Q: What does r2SCAN+rVV10//rev-vdW-DF2 give for an adlayer of CHC on Mo(111) (1.2 nm² cell) (remark: the surface itself rearranges; at best metastable in rev-vdW-DF2; a forced packing, past saturation)?
A: The adlayer formation energy per adsorbate at 14.1/nm², with gaseous CH4 and H2 as reference states is 3.36 eV.

Task: estimate the r2SCAN+rVV10//rev-vdW-DF2 result for the OH adlayer on the Ni/Si-terminated NiSi(010) surface (b < a < c) (surface cell area 1.16 nm²) (remark: not checked against measurements; the surface itself rearranges; lies above a mixture of thinner and denser layers in rev-vdW-DF2).
Answer: adlayer formation energy per adsorbate at 9.5/nm², with gaseous H2O and H2 as reference states -1.24 eV

Q: What does rev-vdW-DF2 give for an adlayer of atomic Cl on Al/Co-terminated CoAl(110) (0.91 nm² cell) (remark: not checked against measurements)?
A: The adsorbate formation energy averaged over the layer, 1.1 nm⁻², with the chemical potential set by Cl2(g) is -2.40 eV, the adsorbate formation energy averaged over the layer, 3.3 nm⁻², with the chemical potential set by Cl2(g) is -2.44 eV, the adsorbate formation energy averaged over the layer, 4.4 nm⁻², with the chemical potential set by Cl2(g) is -2.47 eV, the adsorbate formation energy averaged over the layer, 6.6 nm⁻², with the chemical potential set by Cl2(g) is -2.24 eV, the adsorbate formation energy averaged over the layer, 7.7 nm⁻², with the chemical potential set by Cl2(g) is -2.13 eV and the adsorbate formation energy averaged over the layer, 8.8 nm⁻², with the chemical potential set by Cl2(g) is -2.09 eV.

Task: estimate the r2SCAN+rVV10//rev-vdW-DF2 result for an adlayer of SiF on Si-terminated C54-TiSi2(111) (1.36 nm² cell) (remark: not checked against measurements; the surface itself rearranges; at best metastable in rev-vdW-DF2).
Answer: adlayer energy of formation normalized per adsorbate, 13.2 adsorbates per nm², reference gases HF, SiH4 and H2 -1.09 eV